Computed values

Within HSE06+D3, SrPbI2F2 in P4/nmm, No. 129 is found to have a net magnetic moment of 0.00 μB per atom. Rb2O in P4_2/mnm, No. 136 was studied in r2SCAN+rVV10, where its formation energy equals -1.04 eV per atom. Experiment gives Rb2O (Fm-3m) a formation enthalpy of -82.9 kcal/mol, or -1.2 eV/atom (298 K).